Computed values

r2SCAN meta-GGA predicts that CaMgRh in Pnma has a states at the Fermi level of 0.37 per eV per atom.

r2SCAN meta-GGA predicts that BaAu2Al2 in I4/mmm has a states at the Fermi level of 0.60 per eV per atom.